First-principles data

1. product-complex minimum on the gas-phase potential energy surface for the protolysis TaH3Cl2 + H2 → TaH4Cl + HCl, 2S+1 = 1: r2SCAN-D4//ωB97X-D3(BJ) (remark: not checked against measurements) enthalpy relative to the separated reactants at 298 K 166.0 kJ/mol